Computed values

* Sc₂PtAl₄Si₂ [#139]: SevenNet-0 (machine-learned potential) volume 17.6 Å³/atom
* Ti₃V₂Hf₃ [#71]: r2SCAN volume 18.0 Å³/atom